## Cu₃Zn₄Ga (Pmma)
r²SCAN results
average volume per atom: 13.0 Å^3/atom

## CaNiRhAs₂ (I4̄m2)
r²SCAN results
average volume per atom: 17.4 Å^3/atom

## K₃LaF₇ (Cm)
r²SCAN results
average volume per atom: 19.1 Å^3/atom

## Mg₁₃Ga₁₆ (I4̄3m)
r²SCAN results
average volume per atom: 18.9 Å^3/atom